Within RPBE, In2AuSb3 (Cc) (remark: doubtful: it includes the strain energy of another functional's geometry) is found to have an energy relative to the Imm2 ordering of 0.662 meV per atom.

HfZrTiN3 (C2/c) was studied in optB86b-vdW (remark: doubtful: it includes the strain energy of another functional's geometry), where its energy relative to the Imm2 ordering equals -0.519 meV per atom.

Within revPBE, HfNb3N4 (C2/m) (remark: doubtful: it includes the strain energy of another functional's geometry) is found to have an energy relative to the Imm2 ordering of -3.313 meV per atom.

Within AM05, In2GaAs3 (Cc) (remark: doubtful: it includes the strain energy of another functional's geometry) is found to have an energy relative to the Imm2 ordering of -2.174 meV per atom.

Within r2SCAN0, GeSc2Se2Te2 (P1) (remark: doubtful: it includes the strain energy of another functional's geometry) is found to have an energy relative to the Imm2 ordering of 27.88 meV per atom.

Within revPBE, Al2GaP3 (Cc) (remark: doubtful: it includes the strain energy of another functional's geometry) is found to have an energy relative to the Imm2 ordering of -0.011 meV per atom.

Sc2GaAl2Sb5 (Cm) (Cm configuration, 50% heteroatomic pairs) was studied in B3LYP (remark: doubtful: it includes the strain energy of another functional's geometry), where its energy relative to the Imm2 ordering equals 3.224 meV per atom.

Ta3NbN4 (Pmm2) was studied in GGA-PBE (remark: doubtful: it includes the strain energy of another functional's geometry), where its energy relative to the Imm2 ordering equals 0.513 meV per atom.